F interstitial at the coincidence-site interface between Si-terminated CoSi2(111) and Ta-terminated WC-type TaN(0001), one solute atom per 0.86 nm², matched at 7:12 surface cells, rotated by 10.9°, TaN strained by -2.2% and -2.2%
functional: RPBE
remark: not checked against measurements; an idealized interface, with no sites tried inside the TaN
segregation energy from its most stable form, which pushes one Co off its site into an interstice, in bulk CoSi2 (negative if bound) (most stable site): -0.81 eV